alpha-quartz SiO2 (space group P3221), Au migration by the interstitial mechanism, path: the lowest for long-range travel along one line, charge +1 by DFT-r2SCAN (remark: a rival form or path lies close; not checked against measurements) => migration volume (positive if pressure raises the barrier) 5.4 Å³, slope of the migration barrier with tensile biaxial strain in the (001) plane -27 meV/%, slope of the migration barrier with tensile strain under uniaxial stress along [100] (minimum over orientations) -53 meV/%, slope of the migration barrier with tensile strain under uniaxial stress along [100] (maximum over orientations) 27 meV/%
α-Al2O3 (space group R-3c), substitutional Hf impurity at the Al site (Hf(Al)), charge 0, spin 1/2, about C3 symmetry, nucleus: O with 4 Al at 1.86 to 1.98 Å, 3.3 Å from the atom with the most spin, mean of 3 alike by r²SCAN on HSE06 geometries (remark: in a test radical the isotropic part was over 25% off the all-electron value) => isotropic ¹⁷O hyperfine coupling a -26.0 MHz, axial ¹⁷O hyperfine coupling b (A∥ = a + 2b) -2.21 MHz